Crystal; Space group; Case; Method; Remark; Theoretical band gap [eV]; experiment
InAuI2; C2/m; -1% [100] uniaxial strain; DFT (PBEsol); doubtful: the gap is so narrow that the bands may be crossed or inverted; 0.0; -
In6Sb3Te2Se; C2/m; in the Y6Sb3Te2Se lattice; HSE06 hybrid DFT; -; 0.0; -
SrO2; Immm; -; HSE06 hybrid DFT; -; 4.3; -
Cd5HgS6; P31m; -; SOGGA11-X; -; 3.7; -
8H-ZnS; P63mc; 3 GPa; HSE06 hybrid DFT; -; 3.6; ZnS (8H, P63mc) at ambient pressure: band gap 3.83 eV
Y6WO12; R-3; -; optB88-vdW; -; 3.1; -
Pt2MgGa; P4/mmm; -; HSE06 hybrid DFT; -; 0.0; -
LiVTe2; P63/mmc; -; SCAN0; -; 1.5; -
CuC2NH2Br; P-1; -; HSE06+D3; -; 2.2; -
Cd2Zn3S3Se2; Imm2; (010) biaxial strain, ε∥ = +3%, ε⊥ = 0; HSE06 hybrid DFT; -; 2.0; -
Hf2GeN; P63/mmc; -; r2SCAN+rVV10; -; 0.0; -
Y3CoNi2; P4/mmm; -; optB86b-vdW; -; 0.0; -
InLaYAl; F-43m; -; DFT (PBEsol); -; 0.0; -
LaCu2InO4; P-3m1; -; HSE06 hybrid DFT; -; 1.6; -
BaSr2ZrAl2O9; P-3m1; -; HSEsol; -; 0.0; -
ScY3Ga2N6; P3m1; in the ScIn3Ga2N6 lattice; DD-RSH-CAM; -; 2.9; -
K2CaSn2S4; C2/m; biaxially strained by +3.6% in the (100) plane; HSE06 hybrid DFT; -; 1.6; -
PtSnS; Pca21; -; DD-r2SCANH; -; 1.0; -
Sc2Ge2Te7; C2/m; -; DFT (PBEsol); -; 0.0; -
Cd2La2CuAgP4; Cm; in the Mg2La2CuAgP4 lattice; WC; -; 0.3; -
CoAuCu; P3m1; biaxially strained by +3% in the (11-20) plane; HISS; -; 0.0; -
InHBrI; R3m; in the YHBrI lattice; rev-vdW-DF2; -; 0.0; -
TiNbRu3Ga; Amm2; -3% [001] uniaxial strain; HSEsol; -; 0.0; -
Ru2Al3; I4/mmm; -; rev-vdW-DF2; -; 0.0; -
CrB-type ScSi; -; 5 GPa; HSEsol; -; 0.0; ScSi (Cmcm) at ambient pressure: band gap 0 eV (metallic, no gap)
InGaAl2N4; C2/m; 8 GPa; MGGAC; -; 3.6; -
Sn2SiSe6; R-3; in the Sn2GeSe6 lattice; HSE06+D3(BJ); -; 1.1; -
Hf2VSSe5; P3m1; in the Hf2SnSSe5 lattice; DFT (PBEsol); -; 0.0; -
Cu2SiS2Te; Imm2; -; HSE06 hybrid DFT; -; 1.6; -
GaN; -; sheared by +1.5% between the [0001] and [1-100] axes; LAK; -; 2.7; unstrained GaN (P63mc): band gap 3.42 eV (direct)
In2SnPb; I-4m2; +2% uniaxial strain along [010]; DFT-LDA; -; 0.0; -
Li2HgGeS2Se2; C2; -; HSE06 hybrid DFT; -; 2.3; -